Computed values

a bilayer of GaSe-type GaInS2 (S-In-Ga-S from the bottom) on GaSe sliding from AbbA BaaB to AbbA CbbC stacking (sites lettered from the bottom, anions in capitals, strained to a common lattice) was studied in optB86b-vdW (remark: not checked against measurements), where its lattice parameter a equals 3.749 Å, its change in the vacuum-to-vacuum electric potential difference, top minus bottom equals 7.1 mV and its magnitude of ΔP_2D/2 on switching (out-of-plane dipole per unit area) equals 0.032 pC/m.

Within LAK on r²SCAN geometries, a Ga atom (bonded to 4 O at 1.83 to 1.88 Å) (the lower in coupling of 2 such) in amorphous In-Ga-Zn oxide (In:Ga:Zn = 2:3:1) (defect-free, quenched sample 8) (remark: such values missed their lab check; a learned potential made the glass) is found to have a NQCC C_Q for Ga-71 of -7.5 MHz.

bulk GaP (F-43m) in which 3.12% of the phosphorus sites are occupied by tellurium (impurity density 7.7×10²⁰ cm⁻³) (neutral dopants on a regular lattice, r2SCAN cell of the dopant-free crystal, SOC off) was studied in TASK on r²SCAN geometries (remark: not checked against measurements), where its free electrons per dopant equals 1.

Within r2SCAN, an O atom (bonded to 1 In, 2 Ga and 1 Zn; 3.07 Å from the defect) at interstitial H (charge +1; as a hydroxyl; nearest metals Ga at 2.5 Å, In at 2.7 Å, Ga at 2.9 Å, In at 3.1 Å and Zn at 3.1 Å) in amorphous InGaZnO4 (cooled at 3 K/ps) (remark: not checked against measurements; a learned potential made the glass; without the cell's charged background, about 0.2 eV higher per unit of positive charge; with the core hole its sign may differ) is found to have an O 1s XPS binding energy shift (initial-state approximation) referenced to the mean of all O sites in the defect-free film of 0.44 eV and an initial-state O 1s core-level shift (CLS) from the same atom's binding energy in the pristine structure of 0.05 eV.

Within r²SCAN+rVV10, BF₃ on a chlorinated rutile TiO₂(110) slab with 2.6 terminal and 2.6 bridging Cl per square nanometre (adsorbed as the whole molecule, 0.87 per square nanometre) is found to have a surface deformation energy of 0.86 eV, a ΔE_def of the adsorbate of 1.92 eV, an interaction energy of the deformed adsorbate and surface of -3.67 eV, a nonlocal vdW term of the adsorption energy of -0.36 eV, a ΔZPE of adsorption of 0.04 eV and a highest harmonic vibrational frequency of the adsorbate of 1301 cm^-1.

Within RPBE on r²SCAN+rVV10 geometries, a shorted capacitor of wurtzite Al0.67Sc0.33N (0001) on Pt(111) and under Ti(0001) (8 cation planes thick, ordered alloy with zigzag chains of the rarer cation, fcc Pt and hcp Ti strained to fit the film, single domain, at the top electrode) (remark: the same calculation in r2SCAN+rVV10 missed its lab check; an electrode reconstructed; an interface reacted; includes any change in the interface's bonding) is found to have an electron barrier with polarization pointing away from the electrode minus that with it pointing toward the electrode of 0.26 eV.

the hydrogen interstitial (H_i) in the vicinity of the SiO₂–4H-SiC(112̄0) interface (depth of 0.1 Å in amorphous SiO₂ from interface 1, 1 C neighbor(s) in charge state +1, 2 Si neighbor(s) in charge state -1) was studied in r2SCAN (remark: one site in one model; its depth differs with its charge; the same calculation in HSE06 missed its lab check), where its (0/-1) charge transition level above the VBM of 4H-SiC equals 2.10 eV.

The reaction Ga-O-H* + Sn(NMe2)4 → Ga-O-Sn(NMe2)3* + HNMe2 (next cycle's ligand exchange; following O-H* + GaMe3 → O-GaMe2* + CH4 and then O-GaMe2* + H2O → O-GaMe(OH)* + CH4 and then O-GaMe(OH)* + H2O → O-Ga(OH)2* + CH4; the grafted Ga is bonded to one O and one OH of the surface) on α-cristobalite SiO2(101) with 4.9 single silanols per nm² (1.63 nm² cell) was studied in HSE06-D3(BJ)//r²SCAN+rVV10 with a ωB97M-V cluster correction (remark: r2SCAN+rVV10 missed its lab check on barriers; a barrierless path may exist; a lower path may exist; the starting surface has a lower form), where its E_a (from the adsorbed state) equals 0.58 eV, its TS energy relative to isolated reactants equals -1.44 eV, its E_a,rev (from adsorbed products) equals 1.19 eV and its effective barrier with desorption included (largest climb from any state to a later one along the reaction path) equals 1.19 eV.

Within HSE06 ΔSCF on r²SCAN geometries, an O atom (neighbours In at 2.05 Å (which has 4 O), In at 2.11 Å (6 O), In at 2.13 Å (4 O); 2.97 Å from the defect) at an O vacancy with one H 3.7 Å away (charge -1; as H on metal; the missing O was bonded to 2 In and 1 Ga; the metals nearest to the vacant site are In at 2.0 Å, In at 2.0 Å, In at 3.4 Å, In at 3.4 Å and In at 3.5 Å) in non-crystalline In-Ga oxide of metal composition In:Ga = 3:1 (remark: not checked against measurements; a learned potential made the glass; metals trap two of the electrons, and in HSE06 such forms are almost never as stable as charge +1; without the cell's charged background, about 0.2 eV higher per unit of positive charge) is found to have a ΔE_B(O 1s) with respect to the pristine-film O average of -0.72 eV.

the reaction Mo(N(CH3)2)4(NH)* + H* → Mo(N(CH3)2)3(NH)* + HN(CH3)2* on Mo/N-terminated β-Mo2N(001) was studied in optB88-vdW//rev-vdW-DF2 (remark: this method puts whole depositions too far uphill), where its reaction energy relative to isolated adsorbed species, without coadsorbate interactions equals -1.00 eV.

Within harmonic transition-state theory on r²SCAN+rVV10//rev-vdW-DF2, the reaction Al(C2H5)(Cp)* → Al(C2H5)* + (Cp)* on Al/Ru-terminated RuAl(110) (remark: the same calculation in rev-vdW-DF2 missed its lab check on barriers; an adsorbate's ring lies on the surface, and has nearly left its metal; the slab's lower magnetic state isn't used) is found to have a log10 of the forward rate constant in s⁻¹ at 200 °C of 11.6, a log10 of the forward rate constant in s⁻¹ at 300 °C of 11.9 and a log10 of the forward rate constant in s⁻¹ at 400 °C of 12.1.

Within r²SCAN + one-dimensional multiphonon theory with HSE06 coupling, a Si antisite on the Hf site in hafnon (hafnium orthosilicate) (M_tot = 1 μ_B at q = -1, M_tot = 0 μ_B at q = -2) (remark: the repulsion is overstated; such values missed their lab check badly, and real capture can be far faster) is found to have a direct multiphonon electron capture cross-section at 300 K, charge state -1 of 1.4e-19 cm².

a shorted capacitor of wurtzite Al0.67Sc0.33N (0001) between Ni(111) electrodes (8 cation planes thick, ordered alloy with zigzag chains of the rarer cation, fcc Ni strained to fit the film, abrupt single-domain model, at the interface that the polarization points away from) was studied in r²SCAN+rVV10 (remark: not checked against measurements), where its density of atomic contacts across the interface between film-side Sc and electrode-side Ni equals 15.7 per nm², its shortest distance from a film scandium atom to an electrode nickel atom equals 2.57 Å and its mean contact distance between the film's scandium and the electrode's nickel atoms equals 2.98 Å.

the reactant complex of the gas-phase abstraction Ru(cymene)(chd) + CH3 → Ru(cyclo[CH2CHCHCHCHCH])(cymene) + CH4 (doublet; chd: 1,3-cyclohexadiene, cymene: p-cymene) was studied in ωB97M-V//ωB97X-D3(BJ) (remark: not checked against measurements), where its H_rel (298 K, separated reactants as zero) equals -5.5 kJ/mol.

Within RPBE//r²SCAN+rVV10, the reaction H2O → OH* + H* (dissociative adsorption) on bare Ni(111) (0.83 nm² cell) (remark: not checked against measurements) is found to have a precursor-state adsorption energy before reaction (negative = bound) of -0.02 eV and a reaction energy relative to the separated reactants of -0.06 eV.

SiCl₄(ads) on C54-TiSi₂(111) (Si-term., 8.8 Br/nm² preadsorbed) (in-plane cell area 1.36 nm²) was studied in rev-vdW-DF2 (remark: the surface itself rearranges; the layer has a lower arrangement that the search missed; may include a further rebuilding of the surface; the layer is metastable), where its net Bader charge of the adsorbate equals -0.01 e, its ΔWF on adsorption equals -0.05 eV and its highest harmonic wavenumber of the adsorbate equals 595 cm^-1.

Ga on Al's site next to interstitial O in alpha-Al2O3 (R-3c) (charge +1, spin 1/2, about C1 symmetry, nucleus: O with 3 Al at 1.87 to 1.99 Å and 1 Ga at 1.90 Å, 2.36 Å from the atom with the most spin) was studied in r²SCAN on HSE06 geometries (remark: in a test radical the isotropic part was over 25% off the all-electron value), where its Fermi contact hyperfine coupling a_iso of ¹⁷O equals -8.94 MHz and its anisotropic part b of the ¹⁷O hyperfine interaction (A∥ = a_iso + 2b) equals -7.01 MHz.

Within r²SCAN ΔSCF on r²SCAN+rVV10 geometries, an O atom (bonded to C and Ru) of intact adsorbed Ru(acac)3 on bare Mo(110) (coverage 0.65 per nm²) (remark: its lab check passed, but had no case like this; partly dissociated, with a bond stretched by over 18%; at best metastable, as a reacted form is lower; a charge-transfer final state, so the main line may lie higher) is found to have an O 1s binding energy (referenced to the Fermi level, calibrated to one measured line) of 531.46 eV.

perovskite BaTiO₃ with 3 Ba replaced by Nd and 3 Ti by Al in a supercell of 8 formula units (single quasirandom atomic arrangement, relaxed to σ_ij = 0) was studied in PBEsol (remark: not checked against measurements), where its energy measured from the phase-separated perovskites 0.625 BaTiO₃ + 0.375 NdAlO₃ equals 206.4 meV per formula unit.

Within PBEsol, polar orthorhombic ZrO₂ with Sn substituting for 6.25% of the cations ((001) epitaxial film, biaxial strain of 0%, alloy modelled by one Zr₃₀Sn₂O₆₄ SQS, spatially uniform switching by oxygen transit through the metal planes, via Pbcm) (remark: not checked against measurements) is found to have a barrier height for polarization switching of 136.9 meV per formula unit, an energy difference between the reversed and initial states at fixed dopant positions of 0.2 meV per formula unit and a c-axis spontaneous polarization, half the polarization change on switching of 68.3 μC cm⁻².

Within r2SCAN, an extra iron atom in CH₂-bridged organosilicate glass (SiCOH) with a CH₂ bridge fraction of 0.25 (q = +1, average of the lowest-energy sites of the cells) (remark: this method missed its lab check; the glass is a bond-switching model) is found to have a d_NN of Fe of 1.96 Å.

V migration by the vacancy mechanism in Ti3SiC2 (P63/mmc) (on Si's site, paired with a vacancy of Si) was studied in PBEsol on r²SCAN geometries (remark: not checked against measurements; activation energies built on it missed their lab check), where its migration energy in the (001) plane equals 0.90 eV and its highest saddle-point energy for solute jumps, relative to the most stable solute–vacancy pair equals 0.90 eV.

Within r²SCAN on HSE06 geometries, substitutional Al on the Si site complexed with substitutional B on the Si site in zinc-blende silicon carbide (3C polytype, charge -1, spin 1/2, about Cs symmetry, nucleus: C with 1 B at 1.86 Å and 3 Si at 1.88 to 1.89 Å, 2.74 Å from the atom with the most spin) (remark: in a test radical the isotropic part was over 25% off the all-electron value) is found to have a ¹³C isotropic hyperfine parameter a_iso of 61.1 MHz and a dipolar ¹³C hyperfine coupling constant T (A∥ = a_iso + 2T) of 15.0 MHz.

Within HSE06 (relaxed in HSE06), chlorine substituting for oxygen in amorphous gallium zinc oxide with Ga:Zn = 2:1 (O site originally coordinated by two Ga at 1.84 and 1.88 Å and one Zn at 1.96 Å) (remark: a learned potential made the glass; not checked against measurements; one site in one model) is found to have a Fermi level, counted upwards from the conduction band minimum, at which the ion takes two electrons and parts into a neutral O vacancy and a distant ion (charge +1) of 0.04 eV.

An O atom (in C6H15O3Si; bonded to C and Si, and to Hf of the surface; O-C 1.49 Å, O-Si 1.70 Å, O-surface Hf 2.26 Å) of reacted Si(OEt)4 (split into C6H15O3Si (on Hf and O) and C2H5O (on Hf)) on bare (001) surface of monoclinic HfO₂ (adsorbed at a surface density of 0.95 × 10¹⁴ per cm²) was studied in PBEsol ΔSCF on r²SCAN+rVV10 geometries (remark: its lab check passed, but had no case like this; the surface is metastable, as it has a lower form; other products may be lower), where its BE(O 1s) relative to E_vac of the surface prior to adsorption (single-line experimental calibration) equals 539.44 eV and its oxygen 1s core-electron binding energy shift (ΔCEBE) from the same level in the substrate equals 3.25 eV.

Hf(NH₃)F₃(ads) → Hf(NH₃)F₂(ads) + F(ads) on HfN(100) with mixed Hf/N termination was studied in r²SCAN+rVV10//rev-vdW-DF2 (remark: the same calculation in rev-vdW-DF2 missed its lab check), where its activation energy (E_a) relative to the adsorbed reactant state equals 0.70 eV.

the aqueous conversion of [Mn(SO4)2(H2O)4]²⁻ (octahedral, sextet, ligand bound by 2 sulfuryl O) to [Mn(SO4)2(H2O)3]²⁻ (octahedral, sextet, ligand bound by 3 sulfuryl O) (balanced by liquid water; ligand, in any protonation state: sulfate) was studied in PBE0-D3(BJ)/SMD//B3LYP-D4 with no outer waters (remark: not checked against measurements), where its Gibbs energy change under standard-state conditions at 25 °C equals 7.0 kJ/mol.

the transition state in the aqueous cleavage of the Zr-O bond of Zr(OH)3-OZr(OH)3 (a cluster model of ZrO2) by OH⁻ (no further explicit waters, etchant at 1 mol/L, hydrolysis; at this point: Zr-O breaks) was studied in ωB97M-V/SMD//B3LYP-D4, where its WBI of the Zr–O bond to the leaving group equals 0.07, its intrinsic atomic orbital (IAO) charge on the Zr center equals 1.79 e and its leaving O atom charge (IAO) equals -0.92 e.

Within RPBE, a single S atom adsorbed on Cu(100) (remark: the same calculation in r2SCAN+rVV10 missed its lab check on barriers) is found to have a hopping barrier along the easiest diffusion direction of 0.830 eV.

Within DD-PBE0 on HSE06 geometries, substitutional N on the O site complexed with substitutional Ta on the Hf site in ordered Hf₀.₅Zr₀.₅O₂ (Pc) (polar orthorhombic phase, Hf and Zr in alternate (001) planes, charge -1, spin 1/2, on the O site with 2 Hf and 2 Zr at a mean 2.19 Å, about C1 symmetry, nucleus: Hf with 7 O at 2.03 to 2.29 Å, 3.82 Å from the atom with the most spin) is found to have a net spin within the atom's Voronoi cell of 0.003 electrons.

Within PBEsol on r²SCAN+rVV10 geometries, a zero-bias MIM junction of FE HfO₂(111) (Pca2_1) with Ru(0001) on both sides (6 cation planes thick, hcp Ru strained to fit the film, abrupt single-domain model, polarization counted from cubic fluorite, with 1/2 O removed and 1/2 F added for each outermost cation at its top interface, polarized toward the top interface) (remark: not checked against measurements) is found to have an internal electric field along the film normal (positive along the polarization) of 0.7 MV/cm.

Te-substituted BP (F-43m, P-site dopant fraction 6.25%, dopant concentration 2.7×10²¹ cm⁻³) (periodic neutral impurities, r2SCAN lattice of the undoped host) was studied in r2SCAN (remark: the same calculation in HSE06 missed its lab check), where its change in optical m* on switching on spin-orbit coupling for the pristine host in the rigid-band approximation (RBA) at the same n-type carrier density equals 0.0 %.